Simulation summary

Calculations on Ga2In2As3Sb [Cm] with PET-OMAD-S (machine-learned potential) yield an isotropic shear modulus μ (Hill approximation) of 26.07 GPa, a Hill-averaged Young's modulus of 67.19 GPa, a ν_VRH of 0.289, a hardness (Vickers, empirical estimate) of 3.936 GPa, a longitudinal acoustic velocity (polycrystalline average) of 3.977 km/s and a polycrystalline transverse sound velocity of 2.167 km/s.